Calculated properties

At the HSE06 on r2SCAN+rVV10 geometries level, a 5-layer stack of MoS2 in AbA CaC AcA CaC AcA stacking (sites lettered from the bottom, anions in capitals) (remark: not checked against measurements) shows an energy of the conduction band bottom at K with the top-side vacuum level set to zero of -4.219 eV, a fraction of the CBM state localized on layer 1 from the bottom of 0.00 %, a fraction of the CBM state localized on layer 2 from the bottom of 33 %, a fraction of the CBM state localized on layer 3 from the bottom of 33 %, a fraction of the CBM state localized on layer 4 from the bottom of 33 % and a fraction of the CBM state localized on layer 5 from the bottom of 0.00 %.
According to HSE06 on r2SCAN+rVV10 geometries, few-layer WSe2 (5 layers, AbA CaC AcA CaC AbA stacking order) (sites labeled bottom to top, uppercase for anions and lowercase for cations) (remark: not checked against measurements) has a vacuum-aligned CBM at fractional position 0.53 along Γ→K (top-side vacuum reference) of -3.666 eV, a fraction of the CBM state localized on layer 1 from the bottom of 6 %, a fraction of the CBM state localized on layer 2 from the bottom of 25 %, a fraction of the CBM state localized on layer 3 from the bottom of 38 %, a fraction of the CBM state localized on layer 4 from the bottom of 25 % and a fraction of the CBM state localized on layer 5 from the bottom of 6 %.
According to rev-vdW-DF2 with spin-orbit coupling, a 5-layer WS2 slab with the stacking sequence AbA-BaB-AcA-CbC-BcB (sites labeled bottom to top, uppercase for anions and lowercase for cations) (remark: not checked against measurements) has a vacuum-aligned CBM at fractional position 0.53 along Γ→K (top-side vacuum reference) of -4.462 eV, a fraction of the CBM state localized on layer 1 from the bottom of 10 %, a fraction of the CBM state localized on layer 2 from the bottom of 47 %, a fraction of the CBM state localized on layer 3 from the bottom of 30 %, a fraction of the CBM state localized on layer 4 from the bottom of 11 % and a fraction of the CBM state localized on layer 5 from the bottom of 2 %.
According to HSE06 on r2SCAN+rVV10 geometries, a 5-layer stack of BN in Ab Ba Ac Ca Ac stacking (sites labeled bottom to top, uppercase for anions and lowercase for cations) (remark: not checked against measurements) has a M-point conduction-band minimum (CBM) measured from the upper-surface vacuum level of -1.035 eV, a fraction of the CBM state localized on layer 1 from the bottom of 3 %, a fraction of the CBM state localized on layer 2 from the bottom of 15 %, a fraction of the CBM state localized on layer 3 from the bottom of 32 %, a fraction of the CBM state localized on layer 4 from the bottom of 39 % and a fraction of the CBM state localized on layer 5 from the bottom of 12 %.